{"compound": "c-[C(CH(CH3)2)CH2CH2C(CH3)CHCH] adsorbed on Ru(10-15)", "method": "RPBE//rev-vdW-DF2", "remark": "the same calculation in rev-vdW-DF2 missed its lab check", "adsorption energy (negative if bound) [eV]": -1.09, "formation energy (against CH4(g) and H2(g)) [eV]": 9.07}
{"compound": "acetylacetone (enol) adsorbed on hydroxylated monoclinic HfO2(-111), with 2.3 terminal OH, 2.3 bridging OH and 2.3 H2O per nm²", "system": "undissociated, 0.76 molecules/nm²", "method": "r2SCAN+rVV10", "remark": "not checked against measurements; at best metastable, as a reacted form is lower in r2SCAN+rVV10", "adsorption energy (negative if bound) [eV]": -1.25}
{"compound": "H2 adsorbed on bare Cu2O(111)", "system": "coverage 0.81 per nm², intact", "method": "rev-vdW-DF2//r2SCAN+rVV10", "remark": "distant slab atoms move, so it may depend on the cell's size; the surface is metastable, as it has a lower form", "adsorption energy (negative if bound) [eV]": -0.34}
{"compound": "HNMe2 adsorbed on fluorinated wurtzite ZnO(10-10), with 11.9 F per nm²", "system": "undissociated, 0.75 molecules/nm²", "method": "ωB97M-V//r2SCAN+rVV10", "remark": "not checked against measurements; the surface is metastable, as it has a lower form; a bond of the surface opens", "adsorption energy (negative if bound) [eV]": -1.55}
{"compound": "TiI4 on clean W(110)", "system": "undissociated, 0.88 molecules/nm²", "method": "vdW-DF2", "remark": "the same calculation in r2SCAN+rVV10 missed its lab check; partly dissociated, with a bond stretched by over 18%; at best metastable, as a reacted form is lower in r2SCAN+rVV10", "adsorption energy (negative if bound) [eV]": -3.08}
{"compound": "SiH2Br2/MoSi2(10-11) (hexagonal phase, Si termination)", "method": "r2SCAN+rVV10//rev-vdW-DF2", "remark": "the same calculation in rev-vdW-DF2 missed its lab check", "adsorption energy (negative if bound) [eV]": -0.49, "formation energy (against HBr(g), SiH4(g) and H2(g)) [eV]": -2.09}
{"compound": "GeCl4/anatase-TiO2(101), clean surface", "system": "undissociated, 0.86 molecules/nm²", "method": "rev-vdW-DF2//r2SCAN+rVV10", "remark": "not checked against measurements; at best metastable, as a reacted form is lower in r2SCAN+rVV10", "adsorption energy (negative if bound) [eV]": -0.56}
{"compound": "SiH3F adspecies on the Si termination of NiSi2(111)", "method": "rev-vdW-DF2", "remark": "this method missed its lab check", "adsorption energy (negative if bound) [eV]": -0.25, "formation energy (against HF(g), SiH4(g) and H2(g)) [eV]": -1.35}